Simulation summary

[r2SCAN meta-GGA] underdense amorphous InGaZnO₄ of density 5.53 g/cm³, Ga atom (bonded to 4 O; 3.00 Å from the defect) at an O vacancy holding one H (charge -1; as H on metal; the missing O was bonded to 2 In and 1 Zn; nearest metals Zn at 1.7 Å, In at 1.7 Å, In at 2.3 Å, Zn at 3.2 Å and In at 3.3 Å) (remark: not checked against measurements; a learned potential made the glass; metals trap two of the electrons, and in HSE06 such forms are almost never as stable as charge +1; without the cell's charged background, about 0.2 eV higher per unit of positive charge; with the core hole its sign may differ): initial-state Ga 1s core-level binding energy shift relative to the Ga average in the defect-free film = -0.01 eV, change in the atom's initial-state Ga 1s binding energy on introducing the defect = -0.01 eV